Simulation summary

Crystal; Symmetry; Method; Calculated band gap [eV]; observed
demicheleite-(Cl) (BiSCl); Pnma; BEEF-vdW; 2.02; band gap 1.89 eV (SbSI type)